compound & symmetry & system & method & energy relative to the P3m1 order with 33% unlike pairs [meV/atom] \\
\hline
ordered Ga0.5Al0.5N & P3m1 & P3m1 order with 50% unlike pairs & revPBE & 0.108 \\
Ga2AlN3 & P63mc & - & PET-OMAD-S+D3(BJ) (machine-learned potential) & 0.256 \\